Calculated properties

Crystal & Symmetry & Case & Theory & Result \\
\hline
VW3S3Se5 & P3m1 & - & TASK & magnetic moment 0.08 μB per atom \\
NiAu4Cu3 & Pmmm & - & r²SCAN & average volume per atom 14.4 Å3/atom \\
MgZn4S4Se & Imm2 & - & AM05 & harmonic mean of the directional hole effective masses 0.463 m0 \\
La3Pt3Bi4 & I-43d, No. 220 & biaxial ε∥ = -1%, (001) plane & r²SCAN & D_calc 11.50 g/cm3; mean nearest-neighbour distance 2.926 Å; shortest Bi–X distance (X in the first shell) 2.845 Å; maximum distance from Bi to its first-shell neighbors 2.866 Å; (001) out-of-plane strain 1.219 % \\